Computed values

Task: estimate the RPBE result for a 4-atom Mn cluster on Ir(111) (lowest form found, unreacted with the surface) (remark: the same calculation in r2SCAN+rVV10 missed its lab check).
Answer: per-atom dissociation energy of the supported cluster into isolated adatoms 0.04 eV, single-atom removal energy, referenced to an isolated adatom on the surface 0.02 eV, Eb/n relative to isolated gas-phase atoms (positive = bound) 3.33 eV and reaction energy for dissociation into adsorbed fragments of 2 and 2 atoms 0.20 eV

Task: estimate the HSE06 ΔSCF on r2SCAN geometries result for the (Si(Al)–V(As)) defect complex in aluminum arsenide (AlAs) (charge 0, atom: As with 3 Al at 2.45 to 2.47 Å and 1 Si at 2.46 Å, 2.5 Å from the defect) (remark: such values missed their lab check; one k-point can split like atoms by about 0.3 eV).
Answer: As 3d BE shift vs. pristine crystal 0.00 eV

Task: estimate the r2SCAN+rVV10 result for the band of the rock of CH3 bonded to three Ru (2 modes per cell) at the reacting site before the step Me* → CH2* + H* (earlier: Me is adsorbed alone) on bare Ru(0001) (1.0 nm² cell) (remark: such values missed their lab check in r2SCAN+rVV10).
Answer: intensity-weighted mean harmonic frequency 455 cm⁻¹ and harmonic wavenumber after deuteration (H → D) 341 cm⁻¹

Q: What does optB88-vdW//rev-vdW-DF2 give for the surface reaction CH2CHCHCH* + O* ⟶ CH2CHCCH* + OH* on the Rh(100) slab (remark: the same calculation in rev-vdW-DF2 missed its lab check)?
A: The activation energy Ea (reference: reactants adsorbed separately) is 1.31 eV.

Q: What does ωB97X-D3(BJ) give for the transition state of the gas-phase ligand exchange Rh(hfac)(CO)2 + SiH2Cl2 → RhCl(CO)2 + SiH2ClOC(CF3)(CHC(CF3)(O)) (singlet path; hfac: hexafluoroacetylacetonate)?
A: The length of the Rh-O bond being cleaved is 2.13 Å, the MBO of the breaking Rh–O bond is 0.25, the length of the Si-Cl bond being cleaved is 2.36 Å, the MBO of the breaking Si–Cl bond is 0.65, the forming Rh–Cl bond length is 2.38 Å and the Rh–Cl Mayer bond order (forming bond) is 0.54.

Task: estimate the r2SCAN+rVV10 result for the band of the O-H stretch of hydrogen-bonded OH bonded to Si (mixed with the O-H stretch of weakly hydrogen-bonded OH bonded to Si; the higher in wavenumber of 2 such; one mode per cell) at the reacting site before the step O-H* + O-Si(nPr)Cl2* → (O)2Si(nPr)Cl* + HCl (earlier: Si(nPr)Cl3 binds at O-H and loses Cl as HCl) on a-SiO2 (4.1 OH/nm²) (supercell cross-section 1.5 nm²) (remark: such values missed their lab check in r2SCAN+rVV10; one small patch, and a learned potential made the glass).
Answer: harmonic frequency 3732 cm⁻¹ and harmonic wavenumber after deuteration (H → D) 2717 cm⁻¹

Task: estimate the r2SCAN+rVV10 result for a Pd(As) center in alpha-arsenic tritelluride (C2/m) (Wyckoff letter i, multiplicity 4, bonded to 6 Te, mean bond length 2.87 Å).
Answer: QTAIM charge of the Pd atom with the defect in the +1 charge state -0.09 e and QTAIM charge of the Pd atom with the defect in the 0 charge state -0.08 e

Task: estimate the BEEF-vdW on rescaled rev-vdW-DF2 geometries result for Cl absorbed interstitially just under the Si-terminated IrSi(011) surface (cell convention b < a < c, Cl, 1.3 nm⁻², most stable site with depth d ≤ 2.15 Å) (remark: the same calculation in rev-vdW-DF2 missed its lab check on pure metals; a host atom moved far off its site; metastable, as a structure with a displaced host atom lies over 1 eV lower).
Answer: absorption energy of chlorine with respect to gaseous HCl minus half a molecule of H2 (negative values are exothermic) 5.41 eV and energy with respect to surface-adsorbed Cl 6.76 eV